Computed values

We ran phonons alone in r2SCAN, at 300 K on VRu4Ga3 [I4/mmm] and found that its electronic mean free path ℓ at T = 300 K from r²SCAN, with any spin–orbit coupling correction included is 6.6 nm and its intrinsic (phonon-limited) resistivity ρ$_{e}$-ph at T = 300 K (r²SCAN plus SOC correction, if any) is 19.93 μΩ·cm.
When ScIn$_{2}$ [No. 65] is calculated with phonons alone in r2SCAN, at 300 K, the electronic mean free path ℓ at T = 300 K from r²SCAN, with any spin–orbit coupling correction included is 10.2 nm and the intrinsic (phonon-limited) resistivity ρ$_{e}$-ph at T = 300 K (r²SCAN plus SOC correction, if any) is 18.86 μΩ·cm.
We ran the Boltzmann equation for a metal (on r2SCAN's electron-phonon coupling, with PBEsol's spin-orbit correction) on L12 TiPt3 [Pm-3m] and found that its electronic mean free path ℓ at T = 300 K from r²SCAN, with any spin–orbit coupling correction included is 28.0 nm, its intrinsic (phonon-limited) resistivity ρ$_{e}$-ph at T = 300 K (r²SCAN plus SOC correction, if any) is 20.27 μΩ·cm, its r2SCAN square-wire resistivity ρ (w = 8 nm, T = 300 K, any SOC correction included) is 76.6 μΩ·cm, its r2SCAN Drude scattering time τ of electrons at 300 K, including any SOC correction is 51.9 fs, its r2SCAN electrical resistivity anisotropy ratio (max/min, including any SOC correction) is 1.00 and its lowest principal value of ρ$_{e}$-ph at 300 K from r2SCAN with any correction for spin-orbit interaction is 20.27 μΩ·cm.
When Zr$_{5}$N$_{2}$ [No. 15] is calculated with phonons alone in r2SCAN, at 300 K, the electronic mean free path ℓ at T = 300 K from r²SCAN, with any spin–orbit coupling correction included is 3.1 nm and the intrinsic (phonon-limited) resistivity ρ$_{e}$-ph at T = 300 K (r²SCAN plus SOC correction, if any) is 97.87 μΩ·cm.
We ran the Boltzmann equation for a metal (on r2SCAN's electron-phonon coupling, with PBEsol's spin-orbit correction) on PtPb$_{2}$ [No. 225] and found that its electronic mean free path ℓ at T = 300 K from r²SCAN, with any spin–orbit coupling correction included is 6.9 nm, its intrinsic (phonon-limited) resistivity ρ$_{e}$-ph at T = 300 K (r²SCAN plus SOC correction, if any) is 21.33 μΩ·cm, its r2SCAN square-wire resistivity ρ (w = 8 nm, T = 300 K, any SOC correction included) is 30.0 μΩ·cm, its Drude relaxation time at 300 K is 7.27 fs, its r2SCAN electrical resistivity anisotropy ratio (max/min, including any SOC correction) is 1.00 and its lowest principal value of ρ$_{e}$-ph at 300 K from r2SCAN with any correction for spin-orbit interaction is 21.33 μΩ·cm.
We ran phonons alone in r2SCAN, at 300 K on Ti$_{3}$ON$_{3}$ [No. 217] and found that its electronic mean free path ℓ at T = 300 K from r²SCAN, with any spin–orbit coupling correction included is 2.8 nm and its intrinsic (phonon-limited) resistivity ρ$_{e}$-ph at T = 300 K (r²SCAN plus SOC correction, if any) is 140.20 μΩ·cm.
When V$_{4}$AlC$_{3}$ MAX phase [No. 194] is calculated with phonons alone in r2SCAN, at 300 K, the electronic mean free path ℓ at T = 300 K from r²SCAN, with any spin–orbit coupling correction included is 6.3 nm and the resistivity due to electron-phonon scattering at 300 K is 37.08 μΩ·cm.
We ran phonons alone in r2SCAN, at 300 K on Y2BC2 [I4/mmm] and found that its electronic mean free path ℓ at T = 300 K from r²SCAN, with any spin–orbit coupling correction included is 5.1 nm and its intrinsic (phonon-limited) resistivity ρ$_{e}$-ph at T = 300 K (r²SCAN plus SOC correction, if any) is 30.99 μΩ·cm.
We ran the Boltzmann equation for a metal (on r2SCAN's electron-phonon coupling, with PBEsol's spin-orbit correction) on TlSn$_{4}$Se$_{8}$ [No. 166] and found that its electronic mean free path ℓ at T = 300 K from r²SCAN, with any spin–orbit coupling correction included is 2.9 nm, its intrinsic (phonon-limited) resistivity ρ$_{e}$-ph at T = 300 K (r²SCAN plus SOC correction, if any) is 189.27 μΩ·cm, its r2SCAN square-wire resistivity ρ (w = 8 nm, T = 300 K, any SOC correction included) is 163.9 μΩ·cm, its Drude relaxation time at 300 K is 5.54 fs, its r2SCAN electrical resistivity anisotropy ratio (max/min, including any SOC correction) is 7.37 and its lowest principal value of ρ$_{e}$-ph at 300 K from r2SCAN with any correction for spin-orbit interaction is 134.74 μΩ·cm.
When Nb$_{2}$InC MAX phase is calculated with phonons alone in r2SCAN, at 300 K, the electronic mean free path ℓ at T = 300 K from r²SCAN, with any spin–orbit coupling correction included is 6.5 nm and the resistivity due to electron-phonon scattering at 300 K is 24.01 μΩ·cm.
We ran phonons alone in r2SCAN, at 300 K on trigonal PrAl2Si2 [P-3m1, No. 164] and found that its electronic mean free path ℓ at T = 300 K from r²SCAN, with any spin–orbit coupling correction included is 10.5 nm and its intrinsic (phonon-limited) resistivity ρ$_{e}$-ph at T = 300 K (r²SCAN plus SOC correction, if any) is 18.25 μΩ·cm.
When Hf$_{3}$BN$_{2}$ [No. 71] is calculated with the Boltzmann equation for a metal (on r2SCAN's electron-phonon coupling, with PBEsol's spin-orbit correction), the electronic mean free path ℓ at T = 300 K from r²SCAN, with any spin–orbit coupling correction included is 9.1 nm, the intrinsic (phonon-limited) resistivity ρ$_{e}$-ph at T = 300 K (r²SCAN plus SOC correction, if any) is 16.59 μΩ·cm, the r2SCAN square-wire resistivity ρ (w = 8 nm, T = 300 K, any SOC correction included) is 22.1 μΩ·cm, the Drude relaxation time at 300 K is 10.67 fs, the r2SCAN electrical resistivity anisotropy ratio (max/min, including any SOC correction) is 1.43 and the lowest principal value of ρ$_{e}$-ph at 300 K from r2SCAN with any correction for spin-orbit interaction is 13.89 μΩ·cm.